We ran rev-vdW-DF2 on the band of the Si-O stretch of OH bonded to Si (mixed with the bend of OH bonded to Si; motion of the slab's own bonds; 2 modes per cell) at the reacting site after the step O-Mo(NMe2)3* → O-MoH(NMe2)2* + MeN=CH2 (earlier: Mo(NMe2)4 binds at O-H and loses NMe2 as HNMe2) on α-cristobalite SiO$_2$(101) surface with 4.9 single silanol groups per nm² (supercell cross-section 1.6 nm²) (remark: not checked against measurements; the product may have lower forms) and found that its out-of-plane IR intensity per cell is 78 km/mol.
We ran PBEsol on the band of the Hf-N stretch of N bonded to two C and Hf (mixed with the rock of CH3 bonded to N; 2 modes per cell) at the reacting site after the step N-H* + Hf(NMe2)4 → N-Hf(NMe2)3* + HNMe2 on (10$\bar{1}$0) face of beta-Si$_3$N$_4$ carrying 4.5 NH$_2$ sites and 4.5 NH sites per nm² (supercell cross-section 1.3 nm²) (remark: not checked against measurements; the product may have lower forms; less sure, as it couples to atoms that were held) and found that its out-of-plane IR intensity per cell is 11 km/mol.
When the band of the bend of SiH bonded to three Si (the lower in wavenumber of 2 such; 7 modes per cell) at the reacting site after the step Si-H* + Ir(acac)3 → Si-Ir(acac)2* + Hacac on H-terminated Si(100)-(2×1) (one H per dimer atom) (supercell cross-section 1.2 nm²) is calculated with rev-vdW-DF2 (remark: not checked against measurements; the product may have lower forms), the out-of-plane IR intensity per cell is 0.7 km/mol.